DFT results

1. tetragonal Cd4MgSe2Te3 [I-4m2, No. 119]: PBEsol lattice constant a 4.490 Å, lattice constant c 31.06 Å, density 5.382 g/cm³, mean distance to the nearest neighbour 2.712 Å
2. tetragonal ScSi2TaO8 [I-4m2, No. 119], +1.5% biaxial strain parallel to (110), zero out-of-plane strain: rSCAN computed band gap 3.98 eV
3. Li4Fe5Sb3O16 [P1]: PBE+U lattice constant a 6.115 Å, lattice constant b 6.132 Å, lattice constant c 9.815 Å
4. orthorhombic GePN3 [Amm2, No. 38]: PBE computed band gap 0.70 eV
5. monoclinic Ti2NbSe6 [C2/m, No. 12]: PBE+D3(BJ) density 5.936 g/cm³, mean distance to the nearest neighbour 2.550 Å, lattice constant a 13.35 Å, lattice constant b 3.457 Å, lattice constant c 8.450 Å, β of the conventional cell 108.1 °
6. monoclinic MoWS4 [Pm, No. 6], (001) in-plane biaxial strain of +2.25%: PBE+D3(BJ) static permittivity 13.0
7. Ga8Se7S [P3m1], -2.4% biaxial strain in the (0001) plane: PBE+D3 hole mass (harmonic mean over directions) 0.301 m_e
8. GdYSi4 [I-4m2]: r2SCAN+rVV10 net moment 1.16 μB per atom
9. orthorhombic HgNiLaSi [Cmmm, No. 65]: PW91 density of states within about 0.2 eV of the Fermi level 0.680 states/eV per atom
10. VCrS4 [P-6m2]: rVV10 density of states within about 0.2 eV of the Fermi level 0.273 states/eV per atom, spin polarisation near the Fermi level -34.99 %, largest spin moment on one atom 0.681 μB
11. trigonal Ge2Sc2Te5 [P-3m1, No. 164], keeping the Ge2Ga2Te5 lattice: rev-vdW-DF2 mean distance to the nearest neighbour 2.886 Å, mean distance from the Sc site to its 6 nearest neighbours 2.922 Å
12. SrPt2As2 [P4/nmm], -0.8% biaxial strain in the (100) plane: PET-OMat-S (machine-learned potential) volume 20.4 Å³ per atom
13. AuCu3-type ThSn3 [Pm-3m], -3% biaxial strain in the (001) plane: optB86b-vdW (remark: doubtful) density of states within about 0.2 eV of the Fermi level 0.690 states/eV per atom, mean Fermi velocity 5.884 10⁵ m/s, energy relative to the unstrained cell 9.239 meV/atom
14. trigonal NiPt2Rh [P3m1, No. 156]: LDA (remark: doubtful: it includes the strain energy of another functional's geometry) energy of formation 0.10 eV per atom
15. trigonal GeSi4C5 [P3m1, No. 156]: PET-OMat-S (machine-learned potential) energy of formation -0.13 eV per atom
16. monoclinic Ni5Pt2Fe3 [C2/m, No. 12], (001) in-plane biaxial strain of +1.5%: LDA net moment 1.21 μB per atom
17. tetragonal AlGaZnSe4 [I-4, No. 82]: r²SCAN static permittivity 9.0
18. trigonal AlIn2Sb3 [P3m1, No. 156]: PET-MAD-S 1.6 (machine-learned potential) volume 33.1 Å³ per atom
19. trigonal VTi2S2Se4 [P3m1, No. 156]: LDA (remark: doubtful: it includes the strain energy of another functional's geometry) energy of formation -1.09 eV per atom
20. trigonal SiGe [P3m1, No. 156]: Tersoff (force field) shear modulus (Hill average) 56.24 GPa, Young's modulus (Hill average) 138.6 GPa, elastic constant C11 169.1 GPa, elastic constant C12 50.17 GPa, elastic constant C13 40.49 GPa, elastic constant C33 176.2 GPa
21. orthorhombic SrH4O3 [Pmc21, No. 26], (100) in-plane biaxial strain of +1.6%: PET-OMat-S+D3(BJ) (machine-learned potential) energy relative to the unstrained cell 1.037 meV/atom, mean in-plane stress, positive in tension 1.107 GPa
22. hexagonal ZnMg2O3 [P-6m2, No. 187], (0001) in-plane biaxial strain of +1%: rigid-ion Morse (force field) volume 11.3 Å³ per atom
23. Ba2AlTaO6 [Fm-3m]: PBE energy of formation -2.99 eV per atom
24. rhombohedral AlGaPSb [R3m, No. 160]: PBE+D4 energy of formation -0.22 eV per atom